DFT results

Ba2Ag6As5 (space group I4/mmm), neutral Ag vacancy defect (4-fold site), 26-atom host supercell, chemical potentials taken from the elemental phases by GGA-PBEsol → E_form 0.21 eV
GeSb4S7 (space group P-3m1), neutral S vacancy defect (site 3 of 4), 36-atom host supercell, chemical potentials taken from the elemental phases by r²SCAN+rVV10 (remark: doubtful: it includes the strain energy of another functional's geometry) → E_form 1.43 eV
RuNiAl12 (space group Amm2), neutral Al vacancy defect (next to 10 Al and 1 Ru), 42-atom host supercell, chemical potentials taken from the elemental phases by r²SCAN → E_form -0.02 eV
ordered In0.5Al0.5As0.5Sb0.5 (space group P3m1), neutral In-on-As antisite (next to 1 Al and 3 In), 32-atom host supercell, chemical potentials taken from the elemental phases by GGA-PBEsol (remark: doubtful) → E_form 1.96 eV